DFT results

CH2* → CH* + H* on the Si-terminated tetragonal MoSi2(112) surface
functional: harmonic transition-state theory on RPBE//rev-vdW-DF2
log10 kf(200 °C) in s⁻¹: 5.7
log10 kf(300 °C) in s⁻¹: 7.0
log10 kf(400 °C) in s⁻¹: 7.9

MoCl4* + H* → MoCl3* + HCl* on Mo(110) (5.3 H/nm² precoverage), slab cell with a surface area of 1.12 nm²
functional: harmonic transition-state theory on r²SCAN+rVV10//rev-vdW-DF2
remark: the same calculation in rev-vdW-DF2 missed its lab check on clean surfaces' barriers; it may split as it lands; no saddle, and the path may rise further; may be too fast, as any rise to the separated fragments isn't counted
log10 k_fwd (s⁻¹ per site, unit coverages) at 200 °C: -13.4
log10 k_fwd (s⁻¹ per site, unit coverages) at 300 °C: -8.4
log10 k_fwd (s⁻¹ per site, unit coverages) at 400 °C: -4.9

the reaction CCCCC* → CCC* + C2* on Ru(0001)
functional: harmonic transition-state theory on rev-vdW-DF2
remark: this method missed its lab check on barriers; the barrier may be too low, as DFT didn't follow the whole path
log10 kf(200 °C) in s⁻¹: 0.2
log10 kf(300 °C) in s⁻¹: 2.4
log10 kf(400 °C) in s⁻¹: 3.9
log10 kb (s⁻¹ per site, unit coverages) at 300 °C: 1.3

reaction Al(iPr-amd)Cl* → Al(iPr-amd)* + Cl* on Al/Ni-terminated NiAl(110), iPr-amd: N,N'-diisopropylacetamidinate
functional: harmonic transition-state theory on RPBE//rev-vdW-DF2
log10 kf(200 °C) in s⁻¹: 9.4
log10 kf(300 °C) in s⁻¹: 10.0
log10 kf(400 °C) in s⁻¹: 10.5
log10 kb (s⁻¹ per site, unit coverages) at 300 °C: 12.7

reaction Rh(hfac)* → Rh* + hfac* on Rh(111), hfac: hexafluoroacetylacetonate
functional: harmonic transition-state theory on r²SCAN+rVV10//rev-vdW-DF2
remark: the same calculation in rev-vdW-DF2 missed its lab check on barriers; the slab's lower magnetic state isn't used
log10 kf(200 °C) in s⁻¹: 8.7
log10 kf(300 °C) in s⁻¹: 9.3
log10 kf(400 °C) in s⁻¹: 9.7
log10 kb (s⁻¹ per site, unit coverages) at 300 °C: 10.0

CH2CHCH* → CHCHCH* + H* on the Si-terminated C54-TiSi2(111) surface
functional: harmonic transition-state theory on optB88-vdW//rev-vdW-DF2
remark: the same calculation in rev-vdW-DF2 missed its lab check on barriers; the surface itself rearranges
log10 kf(200 °C) in s⁻¹: 6.1
log10 kf(300 °C) in s⁻¹: 7.3
log10 kf(400 °C) in s⁻¹: 8.1
log10 kb (s⁻¹ per site, unit coverages) at 300 °C: 5.9

CHCO* → CH* + CO* on W(110)
functional: harmonic transition-state theory on r²SCAN+rVV10//rev-vdW-DF2
remark: the same calculation in rev-vdW-DF2 missed its lab check on barriers
log10 kf(200 °C) in s⁻¹: 4.6
log10 kf(300 °C) in s⁻¹: 6.1
log10 kf(400 °C) in s⁻¹: 7.2
log10 kb (s⁻¹ per site, unit coverages) at 300 °C: 0.8

dissociation of adsorbed SiCl3I into SiCl2I* and Cl* on Si-terminated Mo3Si(110)
functional: harmonic transition-state theory on r²SCAN+rVV10//rev-vdW-DF2
remark: the same calculation in rev-vdW-DF2 missed its lab check on barriers; an adsorbed state has a lower form, perhaps behind a barrier; DFT didn't follow the whole path
log10 kf(200 °C) in s⁻¹: 10.5
log10 kf(300 °C) in s⁻¹: 10.8
log10 kf(400 °C) in s⁻¹: 11.1

dissociation of adsorbed AlHCl2 into AlHCl* and Cl* on Al-terminated Al3Ta(110)
functional: harmonic transition-state theory on rev-vdW-DF2
remark: this method missed its lab check on barriers
log10 kf(200 °C) in s⁻¹: 7.1
log10 kf(300 °C) in s⁻¹: 8.1
log10 kf(400 °C) in s⁻¹: 8.8
log10 kb (s⁻¹ per site, unit coverages) at 300 °C: 12.6
base-10 logarithm of the reactive sticking coefficient at 300 °C: 0.0

bond-breaking step that turns adsorbed AlClF2 into adsorbed AlF2 plus chlorine adatom on Al/Rh-terminated RhAl(110)
functional: harmonic transition-state theory on RPBE//rev-vdW-DF2
log10 kf(200 °C) in s⁻¹: 10.0
log10 kf(300 °C) in s⁻¹: 10.4
log10 kf(400 °C) in s⁻¹: 10.7
log10 kb (s⁻¹ per site, unit coverages) at 300 °C: 9.8
base-10 logarithm of the reactive sticking coefficient at 300 °C: 0.0

bond-breaking step that turns adsorbed CHNH into adsorbed HCN plus hydrogen adatom on Al/Co-terminated CoAl(110)
functional: harmonic transition-state theory on optB88-vdW//rev-vdW-DF2
remark: the same calculation in rev-vdW-DF2 missed its lab check on barriers
log10 kf(200 °C) in s⁻¹: 0.7
log10 kf(300 °C) in s⁻¹: 3.0
log10 kf(400 °C) in s⁻¹: 4.5
log10 kb (s⁻¹ per site, unit coverages) at 300 °C: -2.2

surface step Al(CH3)2Cl2* + Cu* ⟶ Al(CH3)Cl2* + Cu(CH3)* on θ-CuAl2(001) terminated by Al
functional: harmonic transition-state theory on RPBE//rev-vdW-DF2
remark: the surface itself rearranges
log10 k_fwd (s⁻¹ per site, unit coverages) at 200 °C: 4.2
log10 k_fwd (s⁻¹ per site, unit coverages) at 300 °C: 5.7
log10 k_fwd (s⁻¹ per site, unit coverages) at 400 °C: 6.8
log10 kb (s⁻¹ per site, unit coverages) at 300 °C: 1.8